| compound | symmetry | method | energy difference ΔE with respect to the I-42d phase [meV per atom] |
|---|---|---|---|
| CuAu-ordered copper aluminum diselenide | P-4m2, #115 | LDA | 62.71 |